Calculated properties

rutile TiO$_{2}$ (P4$_{2}$/mnm) (+1.8% shear strain between [110] and [001]) was studied in GGA-PBEsol, where its strain energy equals 1.259 meV/atom and its shear stress equals 2.161 GPa.
Within LDA+U, CrMo$_{2}$S$_{2}$Se$_{4}$ (P3m1) (-2% biaxial strain in the (0001) plane) (remark: not the ground state; doubtful) is found to have a volume per atom of 18.2 Å3/atom.
Within optB86b-vdW, Nb$_{2}$HfSe$_{5}$Te (Cm) (remark: doubtful: it includes the strain energy of another functional's geometry) is found to have an E$_{f}$ of -0.91 eV per atom.
Within HSE06 hybrid DFT, InCu$_{3}$Au$_{2}$ (P-6m2) is found to have a N(E) within ~0.2 eV of E$_{F}$ of 0.239 states/eV per atom.
SnNbY (P4/nmm) was studied in PBEsol+DMFT, where its largest long-lived d-shell local moment in the paramagnetic state equals 0.125 μ_B, its highest instantaneous on-site magnetic moment of the d electrons equals 1.751 μ_B and its quasiparticle mass renormalisation equals 1.052.
Within MACE-MPA-0 (machine-learned potential), ZnCdPdSc (F-43m) is found to have a G$_{Hill}$ of 13.39 GPa, a Young's modulus (Voigt–Reuss–Hill average) of 38.13 GPa, a second-order elastic constant C$_{11}$ of 86.00 GPa, a second-order elastic constant C$_{12}$ of 81.52 GPa, a second-order elastic constant C$_{44}$ of 34.65 GPa and a Poisson's ratio (Hill) of 0.423.
Within GGA-PBEsol, Al$_{7}$AsSb$_{6}$ (R3m) is found to have a volume per atom of 28.2 Å3/atom.
Within r2SCAN meta-GGA, Al$_{3}$Pd$_{2}$La (P6/mmm) is found to have a phonon-limited basal-plane resistivity at room temperature of 16.38 μΩ·cm, a 300 K lattice-scattering resistivity along c of 14.28 μΩ·cm, an electron-phonon coupling parameter of 0.432 and a mean free path of electrons at room temperature of 9.086 nm.
Within MACE-MPA-0 (machine-learned potential), CuCaN (P4$_{2}$/mmc) is found to have a bulk elastic modulus of 82 GPa.
Al$_{4}$In$_{2}$P$_{3}$Sb$_{3}$ (P3m1) was studied in HSE06 hybrid DFT, where its volume per atom equals 26.5 Å3/atom.
Within PET-OMat-S (machine-learned potential), V4Ir6AlIn (I4/mmm) is found to have a bulk elastic modulus of 230 GPa.
Within PET-OMat-S (machine-learned potential), Ru$_{5}$Si (Cmmm) is found to have a volume per atom of 13.7 Å3/atom.
Within PET-OMAD-S (machine-learned potential), CdAu$_{2}$SiTe$_{4}$ (I-42m) is found to have a second-order elastic constant C$_{44}$ of 21.98 GPa, a Poisson's ratio (Hill) of 0.367, a longitudinal wave speed c$_{L}$ in a polycrystal of 3.260 km s⁻¹, a shear sound speed (polycrystalline) of 1.495 km s⁻¹ and a θ$_{D}$ from the mean sound velocity of 160.7 K.
MoVSi$_{2}$C$_{4}$ (P3m1) (on the lattice of WMoSi2C4) was studied in r2SCAN-L, where its calculated VBM–CBM gap equals 0.00 eV.
TaMoN2 (P-6) was studied in PET-OMat-S (machine-learned potential) (remark: without LO-TO splitting), where its highest Γ-point phonon frequency equals 667 cm⁻¹.
Within GGA-PBEsol, Rb2AuBr (R-3m) is found to have a calculated VBM–CBM gap of 2.78 eV.
Ga5N2As2Sb (R3m) (+2% biaxial strain in the (0001) plane) was studied in r2SCAN meta-GGA, where its relative change in the (0001) interplanar spacing equals -0.832 %.
GaCu$_{2}$Mg (P4/mmm) was studied in HISS, where its N(E) within ~0.2 eV of E$_{F}$ equals 0.220 states/eV per atom and its average v$_{F}$ equals 12.37 10⁵ m/s.
Within GGA-PBEsol, AuLiTe (F-43m) is found to have a volume per atom of 21.9 Å3/atom.
Mg$_{3}$CaSe$_{4}$ (Cm) was studied in HSEsol, where its calculated min. direct gap equals 3.417 eV.
GaAsSiSe (P3m1) was studied in r2SCAN+D3(BJ) (remark: doubtful), where its electron band mass equals 0.44 m_0.
Within r2SCAN meta-GGA, In4BSb5 (Imm2) is found to have a N(E) within ~0.2 eV of E$_{F}$ of 0.034 states/eV per atom.
AlZr$_{2}$C MAX phase (P6$_{3}$/mmc) was studied in HSE06 hybrid DFT, where its N(E) within ~0.2 eV of E$_{F}$ equals 0.246 states/eV per atom.
Within GGA-PBEsol, Al$_{2}$In$_{2}$PSbAs$_{2}$ (Pm) (remark: without LO-TO splitting) is found to have a highest Γ-point phonon frequency of 383 cm⁻¹.